Relaxed structures from a DFT study of these cases:
- a Ga vacancy with added 2 H near the interface of pseudomorphic Al0.25Ga0.75N on GaN(0001)
- a Ga vacancy near the interface of pseudomorphic Al0.25Ga0.75N on GaN(0001)

They can include metastable forms and reference structures, such as a clean host or a free molecule. Learned potentials proposed many of the starting structures, and made any amorphous part.

A periodic cell (Al20Ga139H2N160, charge -1), relaxed in r2SCAN:
321
Lattice="12.7344 0 0 0 11.0283 0 0 0 25.7721" pbc="T T T"
N 3.18 1.838 0.671
N 6.364 1.839 0.717
N 9.548 1.837 0.67
N 12.731 1.84 0.715
N 1.587 4.594 0.715
N 4.773 4.593 0.717
N 7.954 4.594 0.709
N 11.142 4.594 0.714
N 3.179 7.354 0.717
N 6.364 7.351 0.666
N 9.547 7.353 0.708
N 12.731 7.352 0.669
N 1.59 10.108 0.715
N 4.769 10.108 0.717
N 7.957 10.108 0.715
N 11.138 10.108 0.714
Ga 1.593 0.922 1.336
Ga 4.767 0.922 1.337
Ga 7.961 0.921 1.336
Ga 11.134 0.921 1.335
Ga 3.18 3.67 1.337
Ga 6.365 3.676 1.345
Ga 9.546 3.671 1.332
Ga 12.73 3.676 1.347
Ga 1.582 6.436 1.336
Ga 4.778 6.436 1.334
Ga 7.951 6.435 1.33
Ga 11.142 6.436 1.331
Ga 3.179 9.19 1.349
Ga 6.364 9.183 1.333
Ga 9.547 9.188 1.344
Ga 12.73 9.184 1.335
N 1.591 0.92 3.294
N 4.77 0.92 3.295
N 7.958 0.92 3.294
N 11.138 0.92 3.293
N 3.18 3.674 3.295
N 6.364 3.676 3.3
N 9.548 3.674 3.292
N 12.732 3.676 3.301
N 1.587 6.434 3.294
N 4.774 6.434 3.293
N 7.954 6.434 3.291
N 11.141 6.434 3.291
N 3.18 9.19 3.302
N 6.364 9.188 3.293
N 9.548 9.19 3.299
N 12.732 9.188 3.293
Ga 3.181 1.838 3.935
Ga 6.365 1.838 3.93
Ga 9.548 1.839 3.932
Ga 12.732 1.837 3.93
Ga 1.59 4.596 3.93
Ga 4.772 4.596 3.929
Ga 7.957 4.596 3.928
Ga 11.139 4.596 3.928
Ga 3.181 7.351 3.93
Ga 6.365 7.352 3.932
Ga 9.548 7.351 3.927
Ga 12.731 7.352 3.932
Ga 1.588 10.11 3.93
Ga 4.774 10.109 3.93
Ga 7.956 10.109 3.928
Ga 11.14 10.109 3.928
N 3.182 1.839 5.889
N 6.365 1.839 5.886
N 9.549 1.839 5.886
N 12.733 1.838 5.886
N 1.591 4.596 5.886
N 4.773 4.596 5.886
N 7.957 4.596 5.884
N 11.141 4.595 5.884
N 3.182 7.352 5.886
N 6.365 7.352 5.886
N 9.549 7.352 5.883
N 12.733 7.353 5.886
N 1.59 10.11 5.886
N 4.774 10.11 5.886
N 7.957 10.11 5.884
N 11.141 10.11 5.884
Ga 1.589 0.919 6.525
Ga 4.774 0.919 6.524
Ga 7.957 0.919 6.522
Ga 11.141 0.919 6.523
Ga 3.182 3.677 6.525
Ga 6.366 3.677 6.524
Ga 9.549 3.677 6.523
Ga 12.732 3.676 6.524
Ga 1.59 6.433 6.524
Ga 4.773 6.434 6.524
Ga 7.958 6.433 6.523
Ga 11.14 6.433 6.522
Ga 3.181 9.191 6.524
Ga 6.365 9.191 6.523
Ga 9.549 9.19 6.522
Ga 12.732 9.191 6.523
N 1.591 0.919 8.478
N 4.774 0.92 8.477
N 7.957 0.921 8.474
N 11.142 0.92 8.475
N 0 3.676 8.478
N 3.183 3.677 8.478
N 6.366 3.677 8.479
N 9.55 3.677 8.475
N 1.591 6.434 8.476
N 4.774 6.434 8.477
N 7.958 6.434 8.475
N 11.142 6.434 8.474
N -0.001 9.191 8.475
N 3.182 9.191 8.479
N 6.365 9.191 8.476
N 9.55 9.191 8.476
Ga -0.001 1.838 9.119
Ga 3.182 1.839 9.117
Ga 6.367 1.838 9.118
Ga 9.55 1.839 9.115
Ga 1.592 4.597 9.119
Ga 4.774 4.597 9.119
Ga 7.96 4.597 9.119
Ga 11.141 4.597 9.117
Ga -0.001 7.353 9.116
Ga 3.182 7.352 9.119
Ga 6.367 7.353 9.116
Ga 9.551 7.352 9.117
Ga 1.589 10.11 9.12
Ga 4.775 10.111 9.118
Ga 7.957 10.112 9.115
Ga 11.143 10.11 9.117
N 0 1.836 11.071
N 3.183 1.84 11.067
N 6.367 1.837 11.071
N 9.552 1.838 11.063
N 1.595 4.598 11.071
N 4.774 4.598 11.071
N 7.963 4.598 11.07
N 11.142 4.596 11.065
N 0.001 7.354 11.062
N 3.183 7.351 11.071
N 6.368 7.354 11.066
N 9.552 7.351 11.064
N 1.588 10.111 11.073
N 4.775 10.114 11.07
N 7.956 10.114 11.064
N 11.146 10.111 11.066
Ga 1.592 0.92 11.717
Ga 4.774 0.922 11.715
Ga 7.962 0.92 11.715
Ga 11.142 0.918 11.716
Ga -0.001 3.678 11.706
Ga 3.184 3.677 11.717
Ga 6.369 3.678 11.704
Ga 9.555 3.674 11.713
Ga 1.588 6.436 11.717
Ga 4.777 6.436 11.713
Ga 7.964 6.438 11.719
Ga 11.143 6.435 11.718
Ga 3.182 9.191 11.706
Ga 6.368 9.194 11.709
Ga 9.55 9.191 11.704
Ga 12.731 9.188 11.719
N 0.004 3.675 13.647
N 6.371 3.679 13.648
N 3.183 9.191 13.649
N 9.546 9.198 13.632
N 1.624 0.937 13.673
N 4.745 0.941 13.671
N 7.99 0.941 13.67
N 11.114 0.937 13.669
N 3.187 3.643 13.673
N 9.554 3.639 13.666
N 11.179 6.445 13.657
N 1.563 6.452 13.671
N 4.807 6.454 13.669
N 7.93 6.454 13.67
N 6.365 9.162 13.662
N 12.731 9.153 13.672
Ga -0.001 1.84 14.296
Al 3.184 1.84 14.281
Ga 6.37 1.841 14.294
Al 9.555 1.838 14.278
Ga 1.592 4.598 14.294
Ga 4.781 4.599 14.294
Ga 7.968 4.608 14.275
Ga 11.145 4.602 14.295
Al 12.728 7.348 14.289
Ga 3.183 7.353 14.297
Al 6.375 7.358 14.251
Ga 1.587 10.107 14.296
Ga 4.774 10.112 14.293
Ga 7.965 10.108 14.293
Ga 11.132 10.103 14.303
Ga 9.559 7.359 14.35
N 6.298 7.41 16.144
N 3.184 1.842 16.173
N 9.558 1.828 16.169
N 0.007 1.882 16.249
N 6.366 1.87 16.248
N 7.939 4.476 16.223
N 1.568 4.58 16.248
N 4.81 4.579 16.249
N 11.181 4.574 16.244
N 0.023 7.345 16.174
N 3.194 7.388 16.25
N 9.63 7.44 16.213
N 1.622 10.092 16.249
N 4.737 10.101 16.246
N 7.989 10.098 16.244
N 11.119 10.113 16.251
H 7.162 7.032 16.547
H 8.046 5.42 16.609
Ga 11.099 6.461 16.843
Al 9.553 9.151 16.84
Ga 12.722 9.173 16.846
Ga 1.596 0.922 16.854
Ga 4.765 0.925 16.856
Ga 7.973 0.919 16.856
Ga 11.144 0.92 16.857
Ga 9.59 3.644 16.866
Al 0.003 3.685 16.85
Ga 3.182 3.671 16.857
Al 6.349 3.66 16.87
Ga 1.586 6.442 16.856
Ga 4.776 6.43 16.877
Al 3.181 9.19 16.851
Ga 6.367 9.223 16.869
N 0 3.676 18.742
N 6.359 3.666 18.749
N 3.179 9.19 18.742
N 9.548 9.193 18.74
N 1.623 0.938 18.811
N 4.738 0.936 18.813
N 7.99 0.936 18.813
N 11.109 0.938 18.815
N 3.182 3.638 18.813
N 9.552 3.629 18.813
N 11.175 6.449 18.808
N 1.557 6.452 18.814
N 4.798 6.451 18.82
N 6.359 9.154 18.815
N 12.732 9.15 18.808
N 7.897 6.437 18.903
Al 3.181 1.838 19.414
Ga 6.368 1.842 19.418
Al 9.548 1.838 19.416
Ga 12.73 1.846 19.413
Ga 1.583 4.594 19.414
Ga 4.785 4.593 19.42
Ga 7.951 4.632 19.399
Ga 11.14 4.601 19.408
Al 6.393 7.331 19.411
Ga 9.493 7.324 19.352
Al 12.72 7.348 19.406
Ga 3.18 7.358 19.419
Ga 1.59 10.103 19.41
Ga 4.768 10.102 19.418
Ga 7.968 10.095 19.411
Ga 11.126 10.096 19.407
N 3.179 1.839 21.305
N 9.549 1.832 21.307
N 6.34 7.364 21.322
N 12.732 7.351 21.301
N 6.361 1.87 21.378
N 12.732 1.876 21.374
N 1.555 4.575 21.375
N 4.804 4.575 21.38
N 7.923 4.553 21.389
N 11.172 4.573 21.373
N 3.174 7.39 21.378
N 9.556 7.395 21.37
N 1.62 10.09 21.373
N 4.733 10.093 21.378
N 7.986 10.089 21.375
N 11.108 10.091 21.373
Ga 7.95 6.436 21.927
Ga 1.593 0.922 21.972
Ga 4.764 0.922 21.975
Ga 7.963 0.918 21.973
Ga 11.133 0.919 21.971
Ga 3.18 3.67 21.974
Al 6.367 3.673 21.978
Ga 9.544 3.667 21.972
Al 12.728 3.677 21.973
Ga 1.577 6.437 21.972
Ga 4.776 6.44 21.978
Ga 11.135 6.441 21.961
Al 3.177 9.19 21.976
Ga 6.36 9.182 21.976
Al 9.548 9.18 21.965
Ga 12.728 9.18 21.968
N 1.623 0.938 23.933
N 4.735 0.938 23.936
N 7.99 0.939 23.935
N 11.105 0.938 23.933
N 3.178 3.634 23.935
N 9.55 3.633 23.937
N 6.359 3.672 23.875
N 12.731 3.675 23.87
N 1.552 6.452 23.934
N 4.802 6.451 23.94
N 7.918 6.452 23.918
N 11.175 6.451 23.931
N 12.731 9.149 23.932
N 3.179 9.19 23.872
N 6.362 9.153 23.939
N 9.546 9.192 23.868
Al 3.179 1.837 24.542
Ga 6.364 1.841 24.532
Al 9.548 1.838 24.54
Ga 12.73 1.842 24.53
Ga 1.583 4.592 24.531
Ga 4.774 4.591 24.533
Ga 7.952 4.597 24.518
Ga 11.142 4.594 24.527
Al 6.367 7.349 24.531
Ga 3.178 7.355 24.532
Ga 9.542 7.352 24.516
Al 12.728 7.35 24.538
Ga 1.59 10.106 24.53
Ga 4.768 10.106 24.533
Ga 7.96 10.106 24.529
Ga 11.134 10.105 24.528

A periodic cell (Al20Ga139H2N160, charge -1), relaxed in r2SCAN:
321
Lattice="12.7344 0 0 0 11.0283 0 0 0 25.7721" pbc="T T T"
N 0 1.843 0.715
N 3.183 1.841 0.67
N 6.367 1.842 0.714
N 9.55 1.84 0.668
N 1.59 4.597 0.715
N 4.776 4.596 0.715
N 7.957 4.597 0.708
N 11.144 4.596 0.714
N 0 7.355 0.671
N 3.182 7.357 0.717
N 6.367 7.355 0.665
N 9.55 7.357 0.709
N 1.593 10.111 0.716
N 4.772 10.111 0.716
N 7.96 10.112 0.716
N 11.141 10.111 0.716
Ga 1.596 0.925 1.337
Ga 4.77 0.925 1.336
Ga 7.963 0.925 1.335
Ga 11.136 0.925 1.335
Ga 3.183 3.673 1.336
Ga 6.368 3.68 1.344
Ga 9.549 3.674 1.331
Ga 12.733 3.679 1.347
Ga 1.586 6.438 1.337
Ga 4.781 6.439 1.333
Ga 7.954 6.438 1.33
Ga 11.145 6.439 1.332
Ga -0.001 9.187 1.337
Ga 3.183 9.193 1.349
Ga 6.367 9.186 1.333
Ga 9.55 9.191 1.345
N 1.593 0.922 3.295
N 4.773 0.922 3.294
N 7.96 0.922 3.293
N 11.14 0.922 3.294
N -0.001 3.678 3.301
N 3.183 3.676 3.294
N 6.367 3.678 3.299
N 9.55 3.676 3.291
N 1.589 6.436 3.295
N 4.777 6.436 3.292
N 7.957 6.436 3.29
N 11.144 6.436 3.292
N 0 9.19 3.295
N 3.183 9.192 3.303
N 6.367 9.19 3.292
N 9.55 9.192 3.3
Ga -0.001 1.839 3.93
Ga 3.183 1.84 3.934
Ga 6.367 1.839 3.929
Ga 9.55 1.84 3.932
Ga 1.592 4.597 3.93
Ga 4.775 4.597 3.928
Ga 7.96 4.598 3.927
Ga 11.141 4.598 3.928
Ga -0.001 7.354 3.933
Ga 3.184 7.353 3.93
Ga 6.367 7.354 3.932
Ga 9.55 7.353 3.928
Ga 1.59 10.111 3.931
Ga 4.777 10.111 3.93
Ga 7.958 10.111 3.928
Ga 11.142 10.111 3.93
N 0 1.838 5.886
N 3.183 1.839 5.887
N 6.367 1.838 5.884
N 9.551 1.839 5.886
N 1.592 4.596 5.885
N 4.775 4.596 5.884
N 7.959 4.596 5.883
N 11.142 4.596 5.884
N 0 7.353 5.887
N 3.183 7.353 5.886
N 6.367 7.353 5.886
N 9.55 7.353 5.884
N 1.591 10.11 5.886
N 4.776 10.11 5.886
N 7.959 10.11 5.885
N 11.142 10.11 5.886
Ga 1.591 0.92 6.525
Ga 4.776 0.92 6.524
Ga 7.958 0.919 6.523
Ga 11.142 0.92 6.524
Ga -0.001 3.677 6.523
Ga 3.183 3.677 6.523
Ga 6.367 3.677 6.522
Ga 9.55 3.677 6.523
Ga 1.592 6.434 6.524
Ga 4.775 6.434 6.523
Ga 7.959 6.434 6.523
Ga 11.141 6.434 6.523
Ga -0.001 9.192 6.524
Ga 3.184 9.191 6.524
Ga 6.367 9.191 6.524
Ga 9.55 9.191 6.524
N 1.591 0.919 8.478
N 4.775 0.919 8.476
N 7.959 0.918 8.475
N 11.143 0.919 8.476
N 0 3.676 8.478
N 3.183 3.676 8.475
N 6.367 3.676 8.476
N 9.551 3.676 8.474
N 1.592 6.433 8.476
N 4.775 6.434 8.476
N 7.959 6.433 8.475
N 11.142 6.434 8.476
N 0 9.191 8.477
N 3.183 9.191 8.479
N 6.367 9.191 8.477
N 9.55 9.19 8.479
Ga -0.001 1.837 9.119
Ga 3.184 1.838 9.117
Ga 6.368 1.836 9.118
Ga 9.55 1.838 9.116
Ga 1.593 4.595 9.118
Ga 4.774 4.595 9.115
Ga 7.96 4.595 9.117
Ga 11.141 4.595 9.117
Ga 0 7.352 9.115
Ga 3.183 7.351 9.117
Ga 6.368 7.352 9.117
Ga 9.55 7.35 9.119
Ga 1.591 10.11 9.119
Ga 4.777 10.11 9.119
Ga 7.958 10.111 9.119
Ga 11.143 10.11 9.119
N 0 1.834 11.071
N 3.184 1.837 11.066
N 6.367 1.833 11.067
N 9.55 1.836 11.062
N 1.594 4.595 11.07
N 4.771 4.595 11.064
N 7.962 4.594 11.065
N 11.142 4.596 11.066
N 3.182 7.35 11.069
N 9.551 7.348 11.071
N 0.001 7.352 11.065
N 6.367 7.351 11.066
N 1.59 10.11 11.072
N 4.777 10.11 11.071
N 7.957 10.111 11.072
N 11.145 10.11 11.071
Ga 1.593 0.92 11.716
Ga 4.776 0.92 11.718
Ga 7.96 0.922 11.72
Ga 11.139 0.92 11.717
Ga 3.184 3.673 11.716
Ga 6.367 3.676 11.704
Ga 9.55 3.674 11.718
Ga 12.733 3.676 11.705
Ga 1.59 6.432 11.714
Ga 4.774 6.43 11.709
Ga 7.958 6.426 11.719
Ga 11.145 6.431 11.713
Ga -0.001 9.188 11.716
Ga 3.184 9.19 11.705
Ga 6.368 9.188 11.714
Ga 9.55 9.189 11.705
N 0.002 3.674 13.647
N 6.359 3.675 13.632
N 3.184 9.188 13.649
N 9.551 9.188 13.648
N 1.623 0.934 13.671
N 4.744 0.934 13.671
N 7.99 0.937 13.674
N 11.112 0.934 13.67
N 3.181 3.637 13.67
N 9.559 3.638 13.657
N 1.561 6.448 13.669
N 4.801 6.448 13.661
N 7.928 6.448 13.671
N 11.177 6.449 13.666
N 0.001 9.152 13.672
N 6.366 9.153 13.669
Al 3.185 1.836 14.28
Ga 6.367 1.849 14.303
Al 9.551 1.845 14.289
Ga 12.733 1.837 14.293
Ga 1.591 4.591 14.295
Ga 4.781 4.59 14.293
Ga 11.137 4.59 14.295
Al 0.001 7.349 14.278
Ga 3.183 7.349 14.292
Al 6.368 7.343 14.251
Ga 9.545 7.341 14.274
Ga 1.593 10.107 14.294
Ga 4.776 10.109 14.296
Ga 7.96 10.11 14.296
Ga 11.142 10.109 14.295
Ga 7.958 4.584 14.35
N 6.283 7.385 16.144
N 3.18 1.832 16.171
N 9.569 1.821 16.175
N 0.005 1.871 16.247
N 7.921 4.478 16.213
N 1.561 4.573 16.248
N 4.8 4.572 16.244
N 11.181 4.573 16.244
N 0.015 7.352 16.168
N 3.176 7.386 16.245
N 9.646 7.431 16.223
N 1.625 10.09 16.248
N 4.742 10.081 16.248
N 7.99 10.089 16.249
N 11.121 10.089 16.248
N 6.347 1.853 16.252
H 7.044 6.83 16.549
H 8.88 6.867 16.607
Ga 7.966 0.939 16.848
Al 6.401 3.691 16.84
Ga 9.505 3.699 16.843
Al 12.73 3.672 16.849
Ga 1.598 0.921 16.855
Ga 4.767 0.916 16.857
Ga 11.137 0.925 16.857
Ga 3.188 3.663 16.854
Ga 1.588 6.432 16.855
Ga 4.751 6.415 16.869
Ga 11.189 6.416 16.866
Ga 0.003 9.18 16.856
Al 3.183 9.186 16.852
Ga 6.371 9.196 16.875
Al 9.556 9.218 16.869
N 0.002 3.678 18.741
N 6.363 3.675 18.74
N 3.182 9.191 18.743
N 9.557 9.202 18.747
N 1.625 0.939 18.812
N 4.738 0.938 18.815
N 7.992 0.941 18.809
N 11.114 0.94 18.814
N 3.183 3.639 18.811
N 9.555 3.639 18.808
N 1.56 6.455 18.812
N 4.804 6.456 18.814
N 11.184 6.456 18.812
N 0.003 9.153 18.813
N 6.363 9.161 18.818
N 7.926 6.483 18.903
Al 3.185 1.841 19.413
Ga 12.733 1.849 19.413
Ga 6.371 1.857 19.407
Al 9.549 1.851 19.406
Ga 1.586 4.593 19.412
Ga 4.793 4.593 19.41
Ga 11.137 4.594 19.408
Ga 7.955 4.657 19.352
Al 6.4 7.341 19.41
Ga 9.514 7.342 19.398
Ga 3.187 7.359 19.419
Al 12.732 7.353 19.417
Ga 1.598 10.107 19.415
Ga 4.77 10.108 19.418
Ga 7.966 10.108 19.416
Ga 11.136 10.108 19.419
N 3.182 1.843 21.305
N 9.553 1.839 21.301
N 0.004 7.356 21.307
N 6.344 7.369 21.321
N 0.001 1.881 21.375
N 6.365 1.876 21.373
N 1.558 4.579 21.374
N 4.806 4.58 21.375
N 7.925 4.567 21.369
N 11.177 4.58 21.373
N 3.178 7.394 21.378
N 9.569 7.404 21.388
N 1.624 10.094 21.376
N 4.737 10.097 21.378
N 7.992 10.094 21.377
N 11.114 10.097 21.378
Ga 7.952 6.438 21.926
Ga 1.597 0.927 21.974
Ga 4.769 0.928 21.972
Ga 7.965 0.927 21.969
Ga 11.134 0.929 21.972
Ga 3.185 3.674 21.972
Al 6.375 3.682 21.965
Ga 9.541 3.677 21.96
Al 12.731 3.682 21.973
Ga 1.584 6.44 21.975
Ga 4.78 6.442 21.976
Ga 11.146 6.442 21.972
Ga -0.001 9.185 21.975
Al 3.183 9.193 21.977
Ga 6.364 9.187 21.976
Al 9.553 9.192 21.976
N 1.626 0.942 23.934
N 4.739 0.943 23.934
N 7.993 0.944 23.932
N 11.108 0.943 23.934
N 3.182 3.638 23.933
N 9.552 3.638 23.93
N 0.001 3.679 23.87
N 6.364 3.678 23.867
N 1.556 6.456 23.936
N 4.806 6.455 23.938
N 7.923 6.458 23.917
N 11.18 6.455 23.937
N 0 9.153 23.936
N 3.182 9.193 23.873
N 6.366 9.158 23.939
N 9.55 9.198 23.874
Ga -0.001 1.846 24.53
Al 3.183 1.841 24.54
Ga 6.367 1.848 24.528
Al 9.55 1.844 24.537
Ga 1.587 4.596 24.531
Ga 4.779 4.595 24.529
Ga 7.955 4.601 24.515
Ga 11.144 4.596 24.527
Ga 3.183 7.358 24.533
Al 6.37 7.354 24.53
Ga 9.546 7.357 24.518
Al 12.733 7.354 24.542
Ga 1.595 10.11 24.532
Ga 4.771 10.111 24.532
Ga 7.962 10.113 24.53
Ga 11.138 10.111 24.531

A periodic cell (Al20Ga139H2N160, charge -1), relaxed in r2SCAN:
321
Lattice="12.7344 0 0 0 11.0283 0 0 0 25.7721" pbc="T T T"
N 3.182 1.838 0.668
N 6.365 1.839 0.713
N 9.549 1.837 0.667
N 12.733 1.839 0.713
N 1.588 4.594 0.713
N 4.775 4.594 0.713
N 7.956 4.594 0.712
N 11.143 4.594 0.713
N 3.181 7.354 0.713
N 6.365 7.352 0.666
N 9.549 7.354 0.712
N 12.732 7.352 0.667
N 1.591 10.108 0.713
N 4.772 10.108 0.712
N 7.959 10.107 0.712
N 11.139 10.107 0.712
Ga 1.595 0.921 1.337
Ga 4.769 0.921 1.336
Ga 7.962 0.921 1.336
Ga 11.136 0.921 1.337
Ga 3.182 3.67 1.337
Ga 6.365 3.676 1.347
Ga 9.549 3.67 1.336
Ga 12.733 3.676 1.349
Ga 1.585 6.436 1.337
Ga 4.779 6.436 1.336
Ga 7.952 6.435 1.336
Ga 11.146 6.436 1.337
Ga 3.182 9.19 1.348
Ga 6.365 9.184 1.336
Ga 9.549 9.19 1.348
Ga 12.732 9.184 1.337
N 1.593 0.92 3.293
N 4.773 0.921 3.292
N 7.96 0.92 3.292
N 11.14 0.92 3.293
N 0 3.676 3.3
N 3.183 3.674 3.293
N 6.367 3.677 3.299
N 9.551 3.674 3.292
N 1.589 6.435 3.293
N 4.777 6.435 3.292
N 7.957 6.435 3.292
N 11.144 6.435 3.293
N 0 9.188 3.293
N 3.183 9.191 3.3
N 6.367 9.189 3.292
N 9.55 9.191 3.3
Ga 0 1.838 3.933
Ga 3.184 1.839 3.936
Ga 6.367 1.838 3.932
Ga 9.551 1.839 3.935
Ga 1.593 4.596 3.932
Ga 4.774 4.596 3.932
Ga 7.96 4.596 3.931
Ga 11.142 4.596 3.932
Ga 0 7.353 3.936
Ga 3.184 7.352 3.932
Ga 6.367 7.353 3.935
Ga 9.55 7.352 3.932
Ga 1.591 10.11 3.932
Ga 4.776 10.11 3.932
Ga 7.958 10.11 3.932
Ga 11.143 10.11 3.933
N 0.002 1.839 5.886
N 3.185 1.839 5.887
N 6.368 1.839 5.884
N 9.552 1.84 5.886
N 1.594 4.597 5.885
N 4.776 4.597 5.884
N 7.961 4.597 5.884
N 11.144 4.597 5.885
N 0.002 7.354 5.888
N 3.185 7.354 5.885
N 6.369 7.354 5.886
N 9.552 7.353 5.885
N 1.593 10.111 5.886
N 4.777 10.111 5.885
N 7.96 10.111 5.885
N 11.145 10.111 5.886
Ga 1.593 0.92 6.528
Ga 4.777 0.92 6.528
Ga 7.96 0.921 6.527
Ga 11.144 0.921 6.527
Ga 0.002 3.678 6.527
Ga 3.185 3.678 6.527
Ga 6.369 3.678 6.527
Ga 9.552 3.678 6.526
Ga 1.594 6.434 6.527
Ga 4.777 6.434 6.527
Ga 7.961 6.435 6.526
Ga 11.143 6.435 6.527
Ga 0.002 9.192 6.527
Ga 3.185 9.192 6.527
Ga 6.368 9.192 6.527
Ga 9.552 9.192 6.527
N 1.595 0.921 8.479
N 4.778 0.922 8.477
N 7.961 0.923 8.476
N 11.145 0.922 8.477
N 0.003 3.678 8.479
N 3.186 3.678 8.477
N 6.37 3.679 8.477
N 9.553 3.679 8.475
N 1.596 6.435 8.477
N 4.778 6.435 8.475
N 7.962 6.436 8.475
N 11.145 6.436 8.477
N 0.004 9.193 8.477
N 3.187 9.193 8.479
N 6.37 9.193 8.476
N 9.553 9.193 8.479
Ga 0.003 1.839 9.122
Ga 3.188 1.841 9.122
Ga 6.37 1.841 9.124
Ga 9.552 1.842 9.121
Ga 1.597 4.598 9.123
Ga 4.778 4.598 9.123
Ga 7.962 4.599 9.123
Ga 11.143 4.597 9.121
Ga 0.004 7.354 9.118
Ga 3.188 7.353 9.123
Ga 6.371 7.354 9.12
Ga 9.552 7.353 9.123
Ga 1.595 10.112 9.124
Ga 4.78 10.113 9.124
Ga 7.959 10.114 9.12
Ga 11.147 10.113 9.12
N 0.005 1.838 11.073
N 3.188 1.841 11.069
N 6.371 1.84 11.072
N 9.554 1.843 11.066
N 1.599 4.599 11.073
N 4.778 4.599 11.069
N 7.965 4.6 11.067
N 11.145 4.598 11.069
N 0.008 7.356 11.065
N 3.19 7.353 11.072
N 6.372 7.356 11.062
N 9.554 7.353 11.072
N 1.596 10.113 11.075
N 4.782 10.114 11.072
N 7.96 10.118 11.067
N 11.152 10.116 11.07
Ga 1.599 0.923 11.719
Ga 4.78 0.923 11.724
Ga 7.963 0.926 11.723
Ga 11.143 0.926 11.718
Ga 0.004 3.68 11.707
Ga 3.192 3.679 11.721
Ga 6.374 3.683 11.717
Ga 9.549 3.681 11.727
Ga 1.599 6.438 11.72
Ga 4.786 6.437 11.725
Ga 7.956 6.433 11.729
Ga 11.151 6.435 11.71
Ga 0.005 9.191 11.717
Ga 3.192 9.191 11.712
Ga 6.373 9.189 11.723
Ga 9.553 9.198 11.698
N 0.006 3.678 13.649
N 6.372 3.686 13.646
N 9.556 9.205 13.638
N 1.627 0.938 13.674
N 4.748 0.941 13.675
N 7.993 0.947 13.676
N 11.116 0.941 13.672
N 3.187 3.643 13.674
N 9.557 3.646 13.668
N 1.569 6.454 13.674
N 4.814 6.451 13.666
N 7.935 6.458 13.671
N 11.186 6.452 13.662
N 0.005 9.156 13.673
N 3.191 9.191 13.653
N 6.375 9.163 13.664
Ga 9.553 7.357 14.244
Ga 0.004 1.841 14.292
Al 3.19 1.842 14.283
Ga 6.37 1.857 14.305
Al 9.552 1.85 14.289
Ga 1.598 4.597 14.295
Ga 4.788 4.602 14.301
Ga 11.14 4.593 14.291
Ga 3.203 7.35 14.307
Al 0.008 7.351 14.277
Al 6.379 7.356 14.339
Ga 1.601 10.108 14.295
Ga 4.788 10.108 14.307
Ga 7.957 10.116 14.295
Ga 11.146 10.114 14.29
Ga 7.961 4.614 14.376
N 3.175 1.847 16.175
N 9.571 1.816 16.177
N 0.004 1.871 16.249
N 7.939 4.485 16.25
N 1.558 4.575 16.25
N 11.18 4.569 16.247
N 12.731 7.347 16.171
N 6.299 7.415 16.158
N 9.63 7.439 16.198
N 7.986 10.104 16.249
N 11.119 10.087 16.247
N 6.348 1.865 16.257
N 4.805 4.577 16.253
N 3.166 7.382 16.257
N 1.62 10.09 16.25
N 4.727 10.114 16.256
H 8.769 6.928 16.417
Ga 1.602 0.923 16.849
Ga 7.959 0.937 16.841
Ga 11.14 0.92 16.848
Al -0.001 3.672 16.845
Ga 3.193 3.68 16.848
Al 6.401 3.699 16.836
Ga 9.515 3.68 16.838
Ga 1.589 6.435 16.847
Ga 11.161 6.413 16.845
Ga 4.84 6.457 16.833
Ga 6.361 9.149 16.838
Ga 0.001 9.177 16.847
Al 3.188 9.184 16.842
Al 9.541 9.224 16.844
Ga 4.763 0.926 16.851
H 7.836 6.362 17.876
N 6.357 3.669 18.748
N 12.732 3.672 18.741
N 3.177 9.188 18.742
N 9.544 9.19 18.737
N 1.622 0.936 18.811
N 4.732 0.94 18.817
N 7.989 0.939 18.811
N 11.111 0.93 18.812
N 3.178 3.637 18.813
N 9.556 3.628 18.818
N 1.549 6.447 18.811
N 4.797 6.449 18.817
N 11.17 6.448 18.805
N 12.73 9.147 18.809
N 6.359 9.161 18.82
N 7.911 6.44 18.898
Al 3.179 1.84 19.41
Ga 6.36 1.842 19.405
Al 9.551 1.832 19.406
Ga 12.732 1.841 19.409
Ga 1.583 4.589 19.408
Ga 4.779 4.593 19.405
Ga 7.95 4.552 19.41
Ga 11.142 4.583 19.407
Al 12.73 7.348 19.407
Ga 3.178 7.353 19.402
Al 6.331 7.369 19.413
Ga 9.559 7.363 19.403
Ga 1.595 10.103 19.407
Ga 4.763 10.109 19.405
Ga 7.952 10.109 19.405
Ga 11.135 10.102 19.408
N 3.178 1.837 21.304
N 9.549 1.833 21.302
N 12.728 7.35 21.3
N 6.36 7.353 21.307
N 6.363 1.872 21.374
N 12.73 1.874 21.373
N 1.554 4.574 21.373
N 4.804 4.574 21.375
N 7.923 4.569 21.377
N 11.173 4.575 21.373
N 3.176 7.389 21.371
N 9.544 7.387 21.365
N 1.619 10.088 21.372
N 4.735 10.089 21.374
N 7.989 10.089 21.372
N 11.105 10.085 21.371
Ga 1.594 0.921 21.971
Ga 4.765 0.921 21.969
Ga 7.961 0.921 21.969
Ga 11.132 0.919 21.97
Ga 3.18 3.668 21.97
Al 6.362 3.672 21.972
Ga 9.548 3.664 21.97
Al 12.731 3.674 21.972
Ga 1.581 6.435 21.969
Ga 4.774 6.434 21.969
Ga 7.945 6.432 21.969
Ga 11.143 6.434 21.969
Al 3.179 9.188 21.971
Ga 6.362 9.184 21.969
Al 9.545 9.187 21.97
Ga 12.73 9.18 21.97
N 1.623 0.938 23.932
N 4.737 0.938 23.932
N 7.991 0.938 23.931
N 11.105 0.936 23.931
N 3.179 3.635 23.932
N 9.549 3.633 23.932
N 6.363 3.674 23.869
N 12.731 3.674 23.868
N 1.552 6.452 23.93
N 4.806 6.452 23.932
N 7.921 6.452 23.93
N 11.173 6.452 23.93
N 6.364 9.15 23.931
N 12.731 9.148 23.93
N 3.179 9.189 23.868
N 9.547 9.188 23.866
Al 3.18 1.837 24.539
Ga 6.364 1.84 24.529
Al 9.548 1.836 24.539
Ga 12.731 1.841 24.53
Ga 1.585 4.592 24.53
Ga 4.776 4.592 24.529
Ga 7.952 4.591 24.528
Ga 11.143 4.591 24.529
Ga 3.18 7.355 24.529
Al 6.363 7.351 24.538
Ga 9.547 7.355 24.529
Al 12.731 7.351 24.539
Ga 1.592 10.106 24.53
Ga 4.768 10.106 24.529
Ga 7.959 10.106 24.529
Ga 11.136 10.105 24.529
